DFT results

| crystal | case | functional | remark | result |
|---|---|---|---|---|
| adsorption system of Co(CO)₃(NO) on hydroxylated TiO₂(001) (anatase), 4.7 terminal OH nm^-2 | associative (non-dissociative) adsorption at 0.78 nm⁻² | RPBE-D3//r²SCAN+rVV10 | not checked against measurements; the real surface's reconstruction is left out | adsorbate binding energy E_b (more negative = stronger binding) -0.55 eV |
| β-Si₃N₄(0001) surface bearing 6.0 NH₂ and 6.0 NH per nm², with adsorbed AlCl₃ | associative (non-dissociative) adsorption at 0.67 nm⁻² | RPA+rSE@PBEsol//r²SCAN+rVV10 | not checked against measurements; counts from the monomer, though the vapour can be largely dimers | adsorbate binding energy E_b (more negative = stronger binding) -2.27 eV |
| 1,2,4-triazole adsorbed on amorphous SiO2 with 2.1 OSiMe3 and 2.1 OH per nm² | associative (non-dissociative) adsorption at 0.69 nm⁻² | RPBE-D3//r²SCAN+rVV10 | not checked against measurements; distant slab atoms move, so it may depend on the cell's size; one small patch, and a learned potential made the glass; the surface is metastable, as it has a lower form | adsorbate binding energy E_b (more negative = stronger binding) -0.73 eV |
| HF adsorbed on diamond(100)-(2×1) with one H on each dimer atom | associative (non-dissociative) adsorption at 0.99 nm⁻² | HSE06-D3//r²SCAN+rVV10 | not checked against measurements | adsorbate binding energy E_b (more negative = stronger binding) -0.11 eV |
| Al(hfac)(CH3)2 adsorbed on Ru(0001) | hfac: hexafluoroacetylacetonate | RPBE//rev-vdW-DF2 | the same calculation in rev-vdW-DF2 missed its lab check; some starts fell apart, so it may be short-lived | adsorption energy ΔE_ads (exothermic negative) 0.16 eV; energy of formation from Al(s), CH₄(g), H₂O(g), HF(g) and H₂(g) 11.21 eV |
| CH₂ adsorbed on the clean NiAl(110) surface | associative (non-dissociative) adsorption at 1.08 nm⁻² | rev-vdW-DF2 | the same calculation in r2SCAN+rVV10 missed its lab check | adsorbate binding energy E_b (more negative = stronger binding) -3.61 eV |
| SiH(NMe2)3 adsorbed on bare Si(100), with buckled dimers (p(2×2)) | associative (non-dissociative) adsorption at 0.85 nm⁻² | ωB97M-V//r²SCAN+rVV10 | the same calculation in r2SCAN+rVV10 missed its lab check; at best metastable, as a reacted form is lower in r2SCAN+rVV10 | adsorbate binding energy E_b (more negative = stronger binding) -2.51 eV |
| BF₃ on the chlorinated monoclinic HfO₂(1̄11) slab, terminal Cl at 2.3 nm⁻² and bridging Cl at 6.9 nm⁻² | associative (non-dissociative) adsorption at 0.76 nm⁻² | r²SCAN+rVV10 | not checked against measurements | adsorbate binding energy E_b (more negative = stronger binding) -0.33 eV |
| N₂H₄(ads) on clean Cu(111) | associative (non-dissociative) adsorption at 1.14 nm⁻² | r²SCAN+rVV10 | this method missed its lab check | adsorbate binding energy E_b (more negative = stronger binding) -0.99 eV |
| H₂ at the OH-terminated 4H-SiC(0001) surface, one OH per topmost Si | associative (non-dissociative) adsorption at 1.02 nm⁻² | RPBE-D3//r²SCAN+rVV10 | not checked against measurements; an idealized termination | adsorbate binding energy E_b (more negative = stronger binding) -0.07 eV |
| Si₂Cl₆ adsorbate on a hydroxylated monoclinic ZrO₂(1̄11) surface with a bridging OH coverage of 4.5 per nm² | associative (non-dissociative) adsorption at 0.75 nm⁻² | RPBE-D3//r²SCAN+rVV10 | not checked against measurements; partly dissociated, with a bond stretched by over 18%; a bond of the surface opens | adsorbate binding energy E_b (more negative = stronger binding) -1.86 eV |
| atomic S adsorbed on a free monolayer of MoS2 | coverage 0.72 per nm² | ωB97M-V//r²SCAN+rVV10 | not checked against measurements | adsorbate binding energy E_b (more negative = stronger binding) -1.70 eV |
| CH₄ surface species on an WSi₂(112) slab (tetragonal, Si-terminated) | - | RPBE//rev-vdW-DF2 | the same calculation in rev-vdW-DF2 missed its lab check | adsorption energy ΔE_ads (exothermic negative) 0.07 eV |
| MgCp2 adsorbed on fluorinated α-Al2O3(0001), with 15.3 bridging F per nm² | associative (non-dissociative) adsorption at 0.73 nm⁻² | ωB97M-V//r²SCAN+rVV10 | not checked against measurements | adsorbate binding energy E_b (more negative = stronger binding) -0.45 eV |
| Ti(C₆H₆)₂ on Si-terminated C54 TiSi₂(111) with 17.6 preadsorbed Si atoms per nm² | slab area 1.82 × 10⁻¹⁴ cm² per cell | rev-vdW-DF2 | this method missed its lab check on clean surfaces; the layer is metastable | adsorption energy ΔE_ads (exothermic negative) -1.32 eV; ΔE_ads relative to the clean surface (positive = weaker adsorption) -0.26 eV |
| SiH₂Br₂ on Si-terminated h-MoSi₂(101̄1) | - | r²SCAN+rVV10//rev-vdW-DF2 | the same calculation in rev-vdW-DF2 missed its lab check | adsorption energy ΔE_ads (exothermic negative) -0.49 eV; E_f [HBr(g)/SiH₄(g)/H₂(g) reference] -2.09 eV |
| OH adsorbed on the clean Cu₂O(111) surface | associative (non-dissociative) adsorption at 0.81 nm⁻² | rev-vdW-DF2//r²SCAN+rVV10 | not checked against measurements; the gap nearly closes, so it's sensitive to the cell and method; distant slab atoms move, so it may depend on the cell's size; the surface is metastable, as it has a lower form | adsorbate binding energy E_b (more negative = stronger binding) -3.14 eV |
| CH3Cl adsorbed on Ni/Si-terminated NiSi(111) | - | RPBE//rev-vdW-DF2 | the same calculation in rev-vdW-DF2 missed its lab check | adsorption energy ΔE_ads (exothermic negative) 0.12 eV; E_f [CH₄(g)/HCl(g)/H₂(g) reference] 1.06 eV |
| NF₃ adsorbed on Ir(111)-(2×2)-O with 0.25 ML O in fcc hollows | associative (non-dissociative) adsorption at 0.98 nm⁻² | r²SCAN+rVV10 | not checked against measurements; at best metastable, as a reacted form is lower in r2SCAN+rVV10 | adsorbate binding energy E_b (more negative = stronger binding) -0.65 eV |
| Al(N(CH₃)₂)Cl₂ surface species on γ-TiAl(110) cut so that Al forms the outermost layer | - | optB88-vdW//rev-vdW-DF2 | the same calculation in rev-vdW-DF2 missed its lab check | adsorption energy ΔE_ads (exothermic negative) -2.47 eV; energy of formation from Al(s), CH₄(g), NH₃(g), HCl(g) and H₂(g) -3.30 eV |
| AlCl₃ adsorbed on the clean RuAl(110) surface | associative (non-dissociative) adsorption at 1.00 nm⁻² | rev-vdW-DF2 | the same calculation in r2SCAN+rVV10 missed its lab check; counts from the monomer, though the vapour can be largely dimers; at best metastable, as a reacted form is lower in r2SCAN+rVV10 | adsorbate binding energy E_b (more negative = stronger binding) -2.30 eV |
| Si₂Cl₆ on hydroxyl-covered wurtzite ZnO (101̄0) with μ1-OH, bridging OH and H₂O densities of 3.0, 3.0 and 3.0 nm⁻², respectively | associative (non-dissociative) adsorption at 0.75 nm⁻² | rev-vdW-DF2//r²SCAN+rVV10 | not checked against measurements; at best metastable, as a reacted form is lower in r2SCAN+rVV10; a bond of the surface opens | adsorbate binding energy E_b (more negative = stronger binding) -0.97 eV |
| AlMe2Cl adsorbed on GaAs(100)-(2×2), ending in As-S pairs | associative (non-dissociative) adsorption at 0.78 nm⁻² | HSE06-D3//r²SCAN+rVV10 | not checked against measurements; counts from the monomer, though the vapour can be largely dimers | adsorbate binding energy E_b (more negative = stronger binding) -1.45 eV |
| SiF4 adsorbed on bare Co(0001) | coverage 1.19 per nm², intact | r²SCAN+rVV10 | this method missed its lab check | adsorbate binding energy E_b (more negative = stronger binding) -0.31 eV |